[r²SCAN on r²SCAN+rVV10 geometries] adsorbate-free Al(111), reacted RuO4 (split into O3Ru (on Al) and O (on Al)), coverage 0.91 × 10¹⁴ cm⁻² (remark: other products may be lower): work function (WF) of the surface with the adsorbed species = 4.56 eV